Relaxed structures from a DFT study of interstitial Cu at the Sb core of the 30° Shockley partial in AlSb (F-43m)

They can include metastable forms and reference structures, such as a clean host or a free molecule. Learned potentials proposed many of the starting structures, and made any amorphous part.

The defect in the dipole's cell (Al288CuSb288, charge +1), relaxed in r2SCAN:
577
Lattice="23.3494 -21.4254 1.0394 22.1577 21.4254 -0.9375 0 0 17.4789" pbc="T T T"
Sb 13.613 10.252 -0.4
Al 16.155 11.132 -0.262
Al 31.285 11.131 -0.329
Sb 18.731 6.685 -0.211
Sb 26.307 6.664 -0.179
Al 28.822 7.544 -0.238
Al 21.261 7.563 -0.176
Sb 21.229 10.237 -0.191
Sb 28.786 10.219 -0.24
Al 23.753 11.122 -0.186
Sb 16.184 13.813 -0.234
Al 18.723 14.699 -0.156
Al 26.268 14.693 -0.177
Al 18.804 4.014 -0.139
Al 26.385 3.991 -0.118
Sb 23.754 13.798 -0.148
Sb 18.791 17.375 -0.064
Sb 26.295 17.367 -0.095
Al 24.002 0.432 0.04
Al 16.578 0.462 0.049
Al 21.326 18.285 -0.036
Sb 14.121 -0.482 0.139
Al 14.146 -3.161 0.304
Al 29.271 -3.121 0.254
Sb 31.912 -7.561 0.422
Sb 34.465 -3.911 0.416
Al 11.685 -6.861 0.509
Al 34.445 -6.614 0.524
Sb 11.716 -4.233 0.513
Sb 9.138 -7.635 0.641
Al 6.632 -3.133 0.786
Al 37.026 -3.068 0.91
Sb 6.695 -0.445 0.937
Al 4.243 0.493 1.047
Sb 44.9 -0.461 1.166
Al 42.399 0.448 1.232
Sb 4.607 3.148 1.321
Sb 37.195 -0.408 1.367
Al 7.174 4.018 1.395
Sb 7.238 6.696 1.495
Al 37.58 4.072 1.615
Sb 37.622 6.735 1.654
Al 9.789 7.553 1.702
Sb 12.441 3.079 1.826
Sb 35.073 3.252 1.808
Al 32.583 7.613 1.803
Sb 32.566 10.279 1.83
Al 12.345 11.174 1.761
Sb 14.912 6.685 1.868
Sb 30.093 6.672 1.937
Sb 17.431 10.247 1.936
Sb 10.438 -0.662 2.002
Al 14.97 4.01 1.953
Al 30.158 3.994 2.003
Sb 22.525 6.67 2.017
Al 17.449 7.571 1.96
Al 25.046 7.552 2.006
Sb 25.01 10.226 1.995
Al 19.964 11.13 1.992
Al 27.524 11.11 1.95
Sb 19.98 13.807 2.031
Sb 27.519 13.783 1.985
Al 22.505 14.7 2.049
Sb 32.741 -0.457 2.119
Sb 20.077 3.115 2.069
Sb 27.652 3.103 2.069
Al 22.6 3.997 2.081
Sb 22.558 17.375 2.142
Al 25.077 18.286 2.118
Sb 25.302 -0.461 2.22
Al 20.241 0.448 2.244
Al 27.814 0.43 2.181
Sb 17.733 -0.448 2.293
Al 12.824 0.455 2.256
Sb 20.401 -18.297 2.395
Al 22.919 -17.389 2.358
Sb 22.991 -14.714 2.441
Al 22.992 -6.688 2.449
Sb 22.93 -4.015 2.376
Al 17.882 -3.119 2.404
Al 25.453 -3.131 2.381
Al 17.973 -13.808 2.505
Al 25.518 -13.822 2.452
Sb 17.978 -11.136 2.532
Sb 25.546 -11.145 2.482
Al 28.079 -10.26 2.53
Al 20.495 -10.249 2.483
Sb 20.471 -7.576 2.465
Sb 28.071 -7.583 2.5
Al 15.423 -6.702 2.55
Sb 15.381 -4.029 2.5
Sb 30.565 -4.013 2.48
Al 33.092 -3.081 2.532
Al 30.605 -6.689 2.581
Al 10.399 -3.276 2.622
Al 35.056 0.712 2.618
Sb 33.166 -11.177 2.69
Al 12.934 -10.293 2.674
Sb 12.924 -7.629 2.713
Sb 35.717 -7.555 2.741
Al 7.866 -6.752 2.84
Sb 7.887 -4.089 2.907
Al 38.266 -6.701 2.98
Al 8.163 0.47 3.004
Sb 38.325 -4.022 3.07
Al 40.886 -3.144 3.169
Sb 3.079 -0.459 3.239
Al 0.584 0.46 3.301
Sb 41.153 -0.475 3.398
Al 38.654 0.395 3.502
Sb 8.502 3.091 3.563
Sb 38.804 3.097 3.75
Al 11.079 3.918 3.942
Sb 11.076 6.62 3.917
Al 36.368 7.599 3.858
Al 33.868 4.169 4.002
Sb 33.829 6.81 3.99
Al 13.611 7.557 4.029
Sb 13.613 10.251 3.971
Al 31.3 11.131 4.033
Al 28.83 7.557 4.125
Sb 28.793 10.231 4.121
Al 16.152 11.138 4.109
Sb 16.174 13.821 4.14
Sb 16.257 3.116 4.178
Sb 31.426 3.099 4.174
Al 18.794 4.003 4.235
Al 26.386 3.992 4.248
Sb 18.724 6.677 4.16
Sb 26.317 6.667 4.187
Al 21.255 7.56 4.194
Sb 21.23 10.236 4.178
Al 23.754 11.124 4.183
Sb 23.766 13.802 4.222
Al 18.714 14.7 4.219
Al 26.284 14.699 4.185
Al 31.521 0.403 4.329
Sb 23.874 3.106 4.275
Sb 18.771 17.376 4.319
Sb 26.339 17.378 4.271
Al 21.305 18.283 4.34
Sb 21.537 -0.454 4.417
Sb 29.019 -0.465 4.411
Al 24.042 0.436 4.396
Al 16.412 0.454 4.445
Sb 24.164 -18.288 4.538
Al 19.145 -17.401 4.597
Al 26.698 -17.381 4.553
Sb 26.78 -14.706 4.641
Al 21.731 -13.823 4.634
Sb 24.257 -7.58 4.643
Sb 19.152 -4.018 4.585
Sb 26.73 -4.025 4.589
Al 21.664 -3.124 4.552
Al 29.257 -3.126 4.631
Sb 13.881 -0.465 4.564
Sb 19.213 -14.72 4.673
Al 29.319 -13.821 4.71
Sb 21.75 -11.145 4.666
Sb 29.359 -11.14 4.729
Al 16.722 -10.257 4.728
Al 24.275 -10.255 4.663
Sb 16.699 -7.587 4.716
Al 19.212 -6.69 4.652
Al 26.788 -6.698 4.671
Al 14.103 -3.132 4.671
Sb 14.217 -11.169 4.821
Al 31.9 -10.251 4.849
Sb 31.917 -7.557 4.791
Sb 34.484 -3.909 4.78
Al 11.626 -6.69 4.874
Al 34.452 -6.613 4.89
Sb 11.595 -3.996 4.892
Sb 9.132 -7.621 5.008
Al 6.699 -3.14 5.128
Sb 6.974 -0.463 5.24
Al 35.115 0.713 5.233
Al 37.066 -3.101 5.259
Al 4.441 0.462 5.376
Sb 44.82 -0.461 5.562
Al 42.321 0.449 5.639
Sb 37.431 -0.475 5.715
Sb 4.638 3.132 5.68
Al 7.194 4.008 5.745
Sb 7.249 6.688 5.853
Al 37.607 4.074 5.954
Sb 37.631 6.736 6.021
Sb 35.116 3.231 6.131
Al 9.796 7.552 6.065
Al 12.344 11.176 6.13
Sb 12.4 3.054 6.218
Sb 14.9 6.667 6.242
Al 32.578 7.607 6.201
Sb 32.566 10.268 6.201
Al 14.948 3.985 6.331
Al 30.147 3.995 6.339
Sb 30.085 6.672 6.303
Al 17.44 7.56 6.329
Sb 17.427 10.239 6.302
Al 27.528 11.101 6.315
Sb 20.083 3.115 6.435
Sb 27.643 3.102 6.438
Al 22.605 3.997 6.449
Sb 22.528 6.671 6.384
Al 25.049 7.551 6.371
Sb 25.011 10.226 6.363
Al 19.961 11.124 6.36
Sb 19.982 13.801 6.396
Sb 27.514 13.776 6.363
Al 22.507 14.699 6.413
Sb 32.961 -0.396 6.472
Sb 22.567 17.375 6.5
Al 25.086 18.291 6.47
Sb 17.762 -0.454 6.593
Sb 25.27 -0.465 6.611
Al 20.264 0.447 6.576
Al 27.771 0.429 6.582
Al 22.907 -17.389 6.732
Sb 20.384 -18.297 6.769
Sb 22.986 -14.713 6.812
Al 25.513 -13.813 6.824
Sb 20.467 -7.575 6.842
Al 22.99 -6.69 6.823
Sb 15.381 -4.036 6.837
Sb 22.925 -4.018 6.752
Sb 30.59 -3.99 6.844
Al 17.884 -3.123 6.757
Al 25.447 -3.134 6.755
Al 12.669 0.439 6.804
Al 17.979 -13.805 6.873
Sb 17.979 -11.132 6.907
Sb 25.547 -11.137 6.852
Al 28.082 -10.251 6.902
Al 20.497 -10.248 6.857
Sb 28.082 -7.572 6.87
Al 15.432 -6.707 6.899
Al 30.618 -6.673 6.949
Al 33.123 -3.045 6.889
Al 12.937 -10.317 7.005
Sb 12.934 -7.654 6.988
Sb 33.168 -11.179 7.057
Sb 35.712 -7.553 7.113
Al 7.83 -6.699 7.161
Al 10.384 -3.269 7.192
Sb 7.864 -4.063 7.315
Al 38.259 -6.696 7.362
Sb 38.306 -4.015 7.468
Sb 3.125 -0.451 7.531
Al 40.864 -3.134 7.553
Al 0.624 0.461 7.617
Al 8.002 0.489 7.558
Sb 10.374 -0.656 7.814
Sb 41.058 -0.458 7.821
Al 38.551 0.47 7.963
Sb 8.463 3.116 7.954
Sb 38.787 3.145 8.134
Al 36.366 7.597 8.225
Al 11.056 3.932 8.325
Al 33.867 4.045 8.347
Sb 11.066 6.629 8.29
Sb 13.612 10.251 8.34
Sb 33.854 6.72 8.35
Al 13.606 7.558 8.399
Al 31.288 11.08 8.399
Sb 16.278 3.116 8.544
Sb 31.39 3.128 8.533
Sb 18.731 6.685 8.528
Al 28.82 7.532 8.497
Sb 21.229 10.237 8.548
Sb 28.779 10.206 8.492
Al 16.155 11.132 8.477
Sb 16.184 13.813 8.505
Al 31.607 0.464 8.615
Sb 23.869 3.102 8.647
Al 18.803 4.014 8.6
Al 26.384 3.987 8.62
Sb 26.304 6.66 8.559
Al 21.26 7.563 8.563
Al 23.752 11.121 8.552
Sb 23.753 13.797 8.593
Al 18.722 14.699 8.583
Al 26.266 14.694 8.555
Sb 26.294 17.367 8.645
Sb 29.098 -0.455 8.745
Sb 18.79 17.375 8.676
Al 21.326 18.285 8.702
Sb 21.489 -0.453 8.798
Al 24.002 0.43 8.779
Al 16.578 0.462 8.786
Sb 24.174 -18.289 8.898
Al 26.709 -17.384 8.908
Al 21.651 -3.123 8.923
Sb 14.119 -0.48 8.875
Al 19.145 -17.396 8.975
Sb 19.214 -14.717 9.045
Sb 26.784 -14.709 9
Al 21.732 -13.822 9.006
Sb 21.755 -11.145 9.035
Al 24.279 -10.253 9.035
Sb 24.265 -7.578 9.012
Al 19.201 -6.686 9.025
Al 26.795 -6.691 9.039
Sb 19.134 -4.012 8.956
Sb 26.742 -4.017 8.956
Al 14.143 -3.157 9.027
Al 29.271 -3.121 8.993
Al 29.326 -13.832 9.072
Sb 29.36 -11.148 9.096
Al 16.713 -10.26 9.103
Sb 16.678 -7.583 9.089
Sb 14.198 -11.154 9.19
Al 31.899 -10.255 9.217
Sb 31.912 -7.561 9.161
Al 11.707 -6.87 9.208
Sb 34.465 -3.911 9.155
Sb 9.101 -7.671 9.316
Al 34.445 -6.614 9.263
Sb 11.713 -4.241 9.25
Al 6.629 -3.134 9.518
Al 37.025 -3.067 9.649
Sb 6.696 -0.447 9.676
Al 4.244 0.493 9.785
Sb 44.899 -0.461 9.906
Al 42.399 0.447 9.971
Sb 37.195 -0.408 10.106
Sb 4.608 3.147 10.06
Al 7.176 4.016 10.133
Sb 7.238 6.694 10.234
Al 37.58 4.069 10.355
Sb 37.623 6.732 10.394
Al 9.789 7.552 10.441
Sb 35.072 3.253 10.548
Al 32.585 7.594 10.542
Al 12.345 11.173 10.5
Sb 12.44 3.076 10.565
Sb 14.912 6.684 10.607
Sb 32.566 10.266 10.569
Sb 10.439 -0.669 10.739
Al 14.97 4.008 10.692
Al 30.159 3.99 10.743
Sb 30.091 6.669 10.676
Al 25.045 7.548 10.745
Al 17.449 7.57 10.699
Sb 17.43 10.246 10.675
Sb 25.006 10.222 10.734
Al 19.963 11.13 10.731
Al 27.526 11.087 10.689
Sb 27.5 13.76 10.723
Sb 20.077 3.117 10.808
Sb 27.652 3.102 10.809
Al 22.6 3.997 10.821
Sb 22.524 6.669 10.756
Sb 19.978 13.806 10.77
Al 22.503 14.7 10.788
Sb 32.741 -0.457 10.859
Al 27.814 0.429 10.92
Sb 22.556 17.376 10.881
Al 25.074 18.288 10.857
Sb 25.302 -0.462 10.959
Sb 17.735 -0.44 11.033
Al 12.824 0.453 10.995
Al 20.245 0.451 10.984
Sb 20.401 -18.298 11.135
Al 22.919 -17.39 11.098
Sb 22.929 -4.015 11.115
Al 17.894 -3.109 11.143
Al 25.453 -3.131 11.12
Sb 22.992 -14.715 11.18
Al 17.975 -13.812 11.244
Al 25.519 -13.822 11.191
Sb 25.546 -11.146 11.222
Al 20.499 -10.25 11.223
Sb 20.472 -7.576 11.204
Sb 28.072 -7.583 11.24
Al 22.994 -6.688 11.188
Sb 15.377 -3.987 11.239
Sb 30.565 -4.013 11.22
Sb 17.982 -11.139 11.271
Al 28.079 -10.26 11.269
Al 30.606 -6.689 11.321
Al 15.479 -6.64 11.284
Al 33.092 -3.08 11.272
Sb 33.166 -11.178 11.429
Al 12.943 -10.342 11.412
Al 10.4 -3.282 11.362
Al 35.056 0.713 11.358
Sb 12.976 -7.66 11.457
Sb 35.717 -7.555 11.48
Cu 10.394 -7.22 11.531
Al 7.821 -6.742 11.585
Sb 7.882 -4.085 11.648
Al 38.266 -6.701 11.719
Al 8.163 0.466 11.743
Sb 38.325 -4.022 11.809
Al 40.886 -3.144 11.909
Sb 3.078 -0.457 11.978
Al 0.584 0.46 12.041
Sb 41.152 -0.475 12.137
Al 38.654 0.395 12.242
Sb 8.503 3.088 12.302
Sb 38.804 3.097 12.49
Al 36.37 7.59 12.6
Al 11.08 3.917 12.683
Al 33.868 4.168 12.744
Sb 11.076 6.619 12.656
Sb 33.829 6.81 12.736
Sb 13.613 10.25 12.711
Al 13.611 7.556 12.769
Al 16.152 11.138 12.849
Al 31.304 11.09 12.782
Sb 16.257 3.118 12.919
Sb 31.425 3.1 12.915
Sb 18.725 6.677 12.9
Sb 26.315 6.665 12.928
Al 28.83 7.548 12.869
Al 21.255 7.56 12.935
Sb 21.23 10.236 12.918
Sb 28.788 10.224 12.868
Al 23.754 11.124 12.924
Sb 16.174 13.821 12.879
Al 26.28 14.702 12.929
Sb 23.874 3.105 13.014
Al 18.794 4.004 12.975
Al 26.386 3.989 12.988
Sb 23.764 13.802 12.959
Al 18.713 14.7 12.958
Sb 26.335 17.379 13.009
Al 24.042 0.435 13.136
Al 31.52 0.403 13.069
Sb 18.771 17.376 13.058
Al 21.304 18.283 13.08
Sb 21.537 -0.454 13.157
Sb 29.019 -0.465 13.151
Al 16.414 0.457 13.187
Sb 24.164 -18.288 13.277
Al 19.145 -17.402 13.336
Al 26.699 -17.382 13.292
Sb 19.152 -4.018 13.325
Sb 26.73 -4.025 13.328
Al 21.665 -3.124 13.291
Sb 13.88 -0.456 13.308
Sb 19.214 -14.721 13.413
Sb 26.78 -14.707 13.38
Al 21.732 -13.824 13.373
Al 29.319 -13.822 13.448
Sb 21.751 -11.146 13.406
Al 24.276 -10.256 13.403
Sb 24.258 -7.581 13.382
Al 19.213 -6.689 13.389
Al 26.788 -6.698 13.41
Al 14.107 -3.119 13.427
Al 29.257 -3.126 13.37
Sb 29.359 -11.14 13.468
Al 16.725 -10.261 13.464
Sb 16.694 -7.587 13.456
Sb 31.917 -7.557 13.53
Sb 34.484 -3.908 13.52
Sb 14.222 -11.177 13.571
Al 31.9 -10.251 13.589
Al 34.452 -6.613 13.629
Sb 11.595 -3.976 13.644
Al 11.654 -6.663 13.688
Sb 9.107 -7.649 13.796
Al 6.693 -3.14 13.876
Al 37.066 -3.101 13.998
Sb 6.974 -0.463 13.981
Al 35.115 0.713 13.973
Al 4.441 0.462 14.116
Sb 44.82 -0.461 14.302
Al 42.321 0.449 14.379
Sb 4.638 3.132 14.419
Sb 37.431 -0.475 14.455
Al 7.194 4.008 14.483
Sb 7.249 6.688 14.591
Al 37.607 4.074 14.695
Sb 37.631 6.736 14.766
Al 9.796 7.552 14.804
Sb 35.116 3.231 14.873
Al 32.577 7.609 14.949
Al 12.345 11.176 14.87
Sb 12.401 3.057 14.959
Sb 14.9 6.668 14.982
Sb 30.085 6.673 15.048
Sb 17.427 10.239 15.042
Sb 32.565 10.271 14.962
Al 14.949 3.986 15.072
Al 30.147 3.996 15.081
Sb 22.529 6.671 15.124
Al 17.44 7.561 15.069
Al 25.049 7.551 15.112
Sb 25.011 10.226 15.104
Al 19.962 11.124 15.1
Al 27.528 11.102 15.066
Sb 19.982 13.801 15.135
Sb 27.511 13.777 15.098
Sb 32.961 -0.396 15.212
Sb 20.084 3.116 15.175
Sb 27.643 3.102 15.179
Al 22.605 3.998 15.189
Al 22.507 14.699 15.153
Sb 22.566 17.375 15.239
Al 25.085 18.291 15.213
Sb 17.763 -0.453 15.335
Al 20.264 0.448 15.317
Al 27.771 0.429 15.322
Sb 25.27 -0.465 15.351
Sb 20.384 -18.297 15.509
Al 22.907 -17.388 15.472
Sb 22.925 -4.017 15.492
Al 17.887 -3.122 15.499
Al 25.447 -3.134 15.494
Sb 22.986 -14.712 15.552
Al 17.979 -13.805 15.611
Al 25.513 -13.813 15.563
Sb 17.979 -11.132 15.646
Sb 25.547 -11.137 15.591
Al 28.082 -10.251 15.642
Al 20.497 -10.248 15.595
Sb 20.466 -7.575 15.58
Sb 28.082 -7.572 15.609
Al 15.437 -6.704 15.646
Al 22.989 -6.69 15.561
Sb 15.383 -4.033 15.585
Sb 30.59 -3.99 15.584
Al 33.123 -3.045 15.629
Al 12.67 0.444 15.551
Al 30.618 -6.673 15.688
Sb 33.168 -11.179 15.797
Al 12.936 -10.321 15.751
Sb 12.942 -7.657 15.768
Sb 35.712 -7.553 15.853
Al 7.833 -6.704 16.013
Al 10.379 -3.257 15.95
Al 38.259 -6.696 16.101
Sb 7.862 -4.062 16.056
Sb 38.306 -4.016 16.207
Al 40.865 -3.134 16.292
Sb 3.125 -0.451 16.27
Al 7.999 0.494 16.3
Al 0.624 0.461 16.356
Sb 10.372 -0.644 16.557
Sb 41.058 -0.458 16.561
Al 38.551 0.471 16.703
Sb 8.462 3.12 16.694
Sb 38.787 3.145 16.875
Sb 11.066 6.631 17.03
Al 36.363 7.606 16.968
Al 11.055 3.934 17.066
Al 33.867 4.048 17.088
Sb 33.854 6.722 17.096
Al 13.606 7.559 17.139
Sb 16.279 3.117 17.285
Sb 31.391 3.128 17.273
Al 31.607 0.465 17.355
Sb 23.87 3.103 17.387
Sb 21.49 -0.453 17.538
Sb 29.098 -0.454 17.485
Sb 24.174 -18.288 17.637
Al 26.709 -17.384 17.648
Al 19.145 -17.395 17.715
Sb 26.784 -14.709 17.74
Al 21.731 -13.821 17.746
Sb 19.135 -4.013 17.698
Sb 26.741 -4.017 17.695
Al 21.65 -3.123 17.663
Sb 19.213 -14.715 17.785
Al 29.326 -13.832 17.811
Sb 21.754 -11.144 17.775
Sb 29.36 -11.148 17.835
Al 16.71 -10.256 17.839
Al 24.278 -10.253 17.774
Sb 16.682 -7.582 17.833
Sb 24.264 -7.577 17.751
Al 19.199 -6.686 17.764
Al 26.794 -6.691 17.778
Sb 14.194 -11.146 17.94
Al 31.899 -10.255 17.957
